Computed values

BaIrNiZn (space group #160) by r2SCAN+rVV10 → DOS near EF (about ±0.2 eV) 0.526 states/eV per atom, ⟨vF⟩ 3.910 10⁵ m/s
ZrS2 (zirconium disulphide) (space group #186), uniaxial strain ∥ [0001]: +3.6%, transverse dimensions constant by DD-r2SCANH → calculated minimum vertical band gap 2.682 eV
Nb2TaC3 (space group #71) by GGA-PBEsol → atomic volume 11.0 Å³ per atom
Ta2W3C5 (space group #38) by GGA-PBEsol → B0 365 GPa
TaMoW2 (space group #225), keeping the TaNbW2 lattice by PBEsol+DMFT → maximum long-time d-shell magnetic moment in the paramagnetic phase 0.089 μB, largest instantaneous d-shell moment m_inst 1.737 μB, ratio of the quasiparticle effective mass to the band mass 1.022
Ta2Li (space group #11), pressurized to 5 GPa by r²SCAN → a-axis lattice constant 2.663 Å, lattice parameter b 4.704 Å, unit-cell edge length c 8.036 Å, D_calc 12.17 g cm⁻³, average nearest-neighbor distance ⟨dNN⟩ 2.663 Å, shortest Li–neighbor distance in the first coordination shell 2.663 Å
Cs3RbTe2 (space group #115), +0.75% (001) biaxial strain by HSE06 → calculated minimum vertical band gap 2.562 eV, energy relative to the unstrained structure 0.389 meV atom⁻¹, average in-plane stress (tensile positive) 0.144 GPa
Lu2In2S (space group #166), keeping the Sc2In2S lattice by GGA-PBEsol → average nearest-neighbor distance ⟨dNN⟩ 2.607 Å, mean bond length between the Lu site and its 3 nearest neighbours 2.543 Å
CdHg4S3Te2 (space group #160) by r²SCAN → atomic volume 29.6 Å³ per atom
Ga3Al2P2Sb3 (space group R3m) by SevenNet-0 (machine-learned potential) → Voigt–Reuss–Hill shear modulus 19.24 GPa, E_VRH 51.49 GPa, elastic stiffness coefficient c11 83.21 GPa, elastic stiffness coefficient c12 39.95 GPa, elastic stiffness coefficient c13 34.43 GPa, elastic stiffness coefficient c33 93.53 GPa
W2AlNi (space group Pmm2) by r2SCAN+rVV10 → DOS near EF (about ±0.2 eV) 0.851 states/eV per atom, ⟨vF⟩ 2.707 10⁵ m/s
NaYIn2I6 (space group R3) by SevenNet-0 (machine-learned potential) → heat of formation -1.15 eV atom⁻¹
K3O4F (space group #139) by HSE06 → softest optical mode frequency at q = 0 (negative if unstable) 39.35 cm-1
In4AsBi3 (space group #215), keeping the Ga4AsBi3 lattice by GGA-PBEsol (remark: without LO-TO splitting) → highest phonon wavenumber at q = 0 (without LO–TO splitting) 247 cm-1
Nb2Te (space group #129) by HSE06+D3(BJ) → DOS near EF (about ±0.4 eV) 0.465 states/eV per atom
Ca3SnS4 (space group #123) by TASK → average electron effective mass 0.17 m_0
Mg3Pt2Cu (space group #123) by r²SCAN → DOS near EF (about ±0.2 eV) 0.248 states/eV per atom, direction-averaged Drude plasma frequency 6.559 eV, ab-plane unscreened plasma frequency 6.334 eV, c-axis Drude plasma frequency 6.986 eV, product of resistivity and electron mean free path, averaged over directions 12.07 10⁻¹⁶ Ω m², bulk resistivity × MFP, basal plane 12.54 10⁻¹⁶ Ω m²
HfMoS3Te (space group #156), pressurized to 2 GPa by r2SCAN+D3(BJ) → atomic volume 20.4 Å³ per atom
BeCd3Te4 (space group I-42m) by r²SCAN → total (electronic + ionic) dielectric constant 10.5
Y3LuSb2Te2 (space group #8) by GGA-PBEsol → B0 67 GPa
TaAl4 (space group #166) by HSE06 → DOS near EF (about ±0.2 eV) 0.364 states/eV per atom
Pb2SeTe (space group #25), under uniaxial strain of +0.8% in the [010] direction by PET-MAD-S 1.6 (machine-learned potential) (remark: without LO-TO splitting) → highest phonon wavenumber at q = 0 (without LO–TO splitting) 87 cm-1
TaMoSi (space group #63) by AM05 → calculated electronic band gap 0.00 eV
YCd2AsO6 (space group #146) by r²SCAN → heat of formation -1.97 eV atom⁻¹
Co4AlInGaGe (space group Pmm2) by HSE06 (remark: doubtful) → highest zone-center phonon frequency of the computed cell 298.1 cm-1
Sc2SiTe (space group #166), +2% (10-10) biaxial strain by r²SCAN → DOS near EF (about ±0.2 eV) 0.158 states/eV per atom, ⟨vF⟩ 5.409 10⁵ m/s, energy relative to the unstrained structure 7.507 meV atom⁻¹, average in-plane stress (tensile positive) 2.566 GPa
Ca2Au2SeTeF2 (space group P4mm) by GGA-PBEsol → softest optical mode frequency at q = 0 (negative if unstable) -63.31 cm-1
Zn2HfSnO6 (space group #14) by r²SCAN → average electron effective mass 0.29 m_0
ScZrSi2P2 (space group #99) by GGA-PBEsol → DOS near EF (about ±0.2 eV) 0.477 states/eV per atom, elastic stiffness coefficient c11 209.8 GPa, elastic stiffness coefficient c12 60.87 GPa, elastic stiffness coefficient c13 104.4 GPa, elastic stiffness coefficient c33 110.0 GPa, elastic stiffness coefficient c44 -13.08 GPa
Cu2CdTiS2Se2 (space group Fmm2) by LDA → softest optical mode frequency at q = 0 (negative if unstable) 45.05 cm-1
KTl2InBr4 (space group #10) by r²SCAN → atomic volume 36.8 Å³ per atom
V4NiGaC2 (space group #187) by GGA-PBEsol → elastic stiffness coefficient c33 361.8 GPa, elastic stiffness coefficient c44 111.6 GPa, Hill-averaged Poisson ratio 0.266, aggregate compressional wave velocity VP 7.417 km/s, transverse elastic wave velocity in the polycrystal 4.189 km/s, elastic-constant Debye temperature TD 622.1 K